compound, case, theory, remark, shortest bond from adsorbate O to surface Mo [Å]
atomic O coadsorbed with 7.1 preadsorbed C atoms per nm² on Mo(110), cell cross-section 1.12 nm^2, rev-vdW-DF2, the surface itself rearranges; the layer rearranges into a lower form than its reference; the layer has a lower arrangement that the search missed; the search may have missed a lower arrangement of the layer; may include a further rebuilding of the surface, 2.01